Calculated properties

| formula | method | remark | result |
|---|---|---|---|
| Mo diffusing along the Σ11 (113)[1-10] STGB of fcc Ir | RPBE | the same calculation in r2SCAN missed its lab check | energy of the substitutional Mo above the most stable state of Mo there 0.00 eV; energy of the pair of substitutional Mo and a vacancy on Ir sites above the most stable state of Mo there 1.36 eV |
| Mo GB diffusion, Σ5 (001) twist boundary in fcc Rh | PBEsol | the same calculation in r2SCAN missed its lab check | energy of the substitutional Mo above the most stable state of Mo there 0.00 eV; energy of the pair of substitutional Mo and a vacancy on Rh sites above the most stable state of Mo there 1.43 eV; energy of the Mo interstitial or interstitialcy above the most stable state of Mo there 1.90 eV |
| Mo diffusion along the Σ7 (21-30)[0001] symmetric tilt grain boundary in hcp Ru | PBEsol | the same calculation in r2SCAN missed its lab check | energy of the substitutional Mo above the most stable state of Mo there 0.00 eV; energy of the pair of substitutional Mo and a vacancy on Ru sites above the most stable state of Mo there 1.32 eV; energy of the Mo interstitial or interstitialcy above the most stable state of Mo there 1.46 eV |